DFT results

## LiTa2N3 in C2/m, interstitial H
DFT (r2SCAN) results
binding energy of a single interstitial H atom: -0.58 eV
effective volume of one added hydrogen atom: 5.8 Å^3
change in total magnetic moment of the cell on adding one H atom: 0.00 μB

## titanium nitride (TiN), interstitial H
DFT (r2SCAN) results
binding energy of a single interstitial H atom: -2.44 eV
effective volume of one added hydrogen atom: 2.8 Å^3
change in total magnetic moment of the cell on adding one H atom: 0.00 μB

## Ca-Pt compound Ca2Pt in Pnma, interstitial H
DFT (r2SCAN) results
binding energy of a single interstitial H atom: 0.38 eV
effective volume of one added hydrogen atom: 1.6 Å^3
change in total magnetic moment of the cell on adding one H atom: 0.00 μB

## Y12ScMg45 in R3m, interstitial H
DFT (r2SCAN) results
binding energy of a single interstitial H atom: 1.20 eV
effective volume of one added hydrogen atom: -0.3 Å^3
change in total magnetic moment of the cell on adding one H atom: 0.00 μB

## cubic HgTe in F-43m, interstitial H
r²SCAN+rVV10 results
binding energy of a single interstitial H atom: -1.16 eV
effective volume of one added hydrogen atom: -1.5 Å^3
change in total magnetic moment of the cell on adding one H atom: 0.00 μB

## tantalum niobium nitride (Ta2NbN3) in P-62m, interstitial H
DFT (r2SCAN) results
binding energy of a single interstitial H atom: -0.94 eV
effective volume of one added hydrogen atom: 2.5 Å^3
change in total magnetic moment of the cell on adding one H atom: 0.00 μB

## Ti4NbN5 in P63/mmc, interstitial H
DFT (r2SCAN) results
remark: in a cell of 60 atoms
binding energy of a single interstitial H atom: -1.32 eV
effective volume of one added hydrogen atom: 2.9 Å^3

## AlSmCaSiO6 in R3, interstitial H
DFT (r2SCAN) results
remark: 4f moments left out
binding energy of a single interstitial H atom: -3.87 eV
effective volume of one added hydrogen atom: 4.4 Å^3
change in total magnetic moment of the cell on adding one H atom: 1 μB